{"formula": "clean Ir(111) surface", "case": "surface Ir atom (bonded to 9 Ir, and to O of the adsorbate; level with the adsorbate-free surface's top heavy atom) beside intact adsorbed WOCl4, coverage 0.98 per nm²", "xc": "r²SCAN ΔSCF on r²SCAN+rVV10 geometries", "remark": "its lab check passed, but had no case like this; partly dissociated, with a bond stretched by over 18%; at best metastable, as a reacted form is lower", "Ir 4f7/2 core-level binding energy relative to EF (calibrated against one experimental peak) [eV]": 60.73, "ΔEB(Ir 4f7/2) relative to the substrate line [eV]": -0.08, "Ir 4f7/2 initial-state shift vs. the substrate line [eV]": -0.12, "relaxation contribution to the Ir 4f7/2 chemical shift with respect to the substrate peak [eV]": 0.04}